Simulation summary

[HSE06 + spin-orbit coupling] SnSbBS₄ [P2₁], electron transport: maximum power factor per unit relaxation time (PF/τ) at room temperature = 11 ×10¹⁰ W/(m K² s), maximum power factor per unit relaxation time (PF/τ) at 600 K = 31 ×10¹⁰ W/(m K² s), maximum power factor per unit relaxation time (PF/τ) at 900 K = 45 ×10¹⁰ W/(m K² s)
[r2SCAN meta-GGA] ULi₄O₅ [I4/m]: Li–O nearest-neighbor distance = 2.02 Å, U–O nearest-neighbor distance = 2.02 Å
[r2SCAN meta-GGA] SrSi₂B₂O₈ [Pnma]: specific isochoric heat capacity c_v at T = 298 K = 0.631 J/(g K)
[r2SCAN meta-GGA] Pd₃Ca₂O₈ [R3̄m], for T = 300 K: a-axis κ_ph within one 100 nm crystallite = 16 W/mK, κ_L along b in a single 100 nm grain = 16 W/mK, grain-interior phonon thermal conductivity parallel to c at 100 nm grain size = 8.0 W/mK
[r2SCAN meta-GGA] post-aragonite BaCO₃: square root of the per-axis mean-square displacement (MSD) of Ba at 0 K = 0.039 Å, square root of the per-axis mean-square displacement (MSD) of C at 0 K = 0.054 Å, square root of the per-axis mean-square displacement (MSD) of O at 0 K = 0.066 Å
[r2SCAN+rVV10] AuAgS₂ [C2/m]: phonon free energy F_ph(50 K) = 32 meV per atom, phonon free energy F_ph(100 K) = 26 meV per atom, phonon free energy F_ph(200 K) = 3 meV per atom, phonon free energy F_ph(298 K) = -30 meV per atom, phonon free energy F_ph(600 K) = -174 meV per atom, phonon free energy F_ph(1000 K) = -424 meV per atom
[r2SCAN+rVV10] GeTe₂F₁₂ [Pnnm]: specific isochoric heat capacity c_v at T = 298 K = 0.547 J/(g K)
[HSE06 + spin-orbit coupling] Zn₄B₆O₁₃ [I4̄3m], mobile holes (h⁺): 600 K Seebeck coefficient when doped to 1e+18 carriers per cubic centimeter = 836 uV/K, 600 K Seebeck coefficient when doped to 1e+19 carriers per cubic centimeter = 637 uV/K, 600 K Seebeck coefficient when doped to 1e+20 carriers per cubic centimeter = 439 uV/K, 600 K Seebeck coefficient when doped to 1e+21 carriers per cubic centimeter = 240 uV/K